B5 Ga3 N6 Sb2 in Pm
functional: optPBE-vdW
remark: doubtful: it includes the strain energy of another functional's geometry
formation energy from the elements: -0.04 eV per atom

Be1 Mg1 P4 Pb1 Sn1 in Aem2
functional: SG4
formation energy from the elements: -0.07 eV per atom

Al2 As3 Ga2 Sb1 in P3m1
functional: PBEsol+D3
remark: doubtful: it includes the strain energy of another functional's geometry
formation energy from the elements: -0.26 eV per atom

Au1 P2 Pb4 in C2/m
functional: r2SCAN meta-GGA
formation energy from the elements: 0.05 eV per atom

Ca1 Ge1 Pd1 Sn1 in R3m
functional: GGA-PBEsol
formation energy from the elements: -0.55 eV per atom

F6 H1 Pd1 in C2/m
functional: vdW-DF
formation energy from the elements: -1.27 eV per atom

C4 Nb2 W1 Zr1 in R3m
functional: r2SCAN+rVV10
formation energy from the elements: -0.60 eV per atom

Co4 Mo1 Rh2 W1 in Amm2
functional: mBEEF
remark: doubtful: it includes the strain energy of another functional's geometry
formation energy from the elements: -0.06 eV per atom